Computed values

Sc2Co (I4/mcm)
functional: HSE06+D3
μ_spin(Sc): 0.00 Bohr magnetons
μ_spin(Co): 1.48 Bohr magnetons

hcp Sc (P6₃/mmc)
functional: optB88-vdW
μ_spin(Sc): 0.00 Bohr magnetons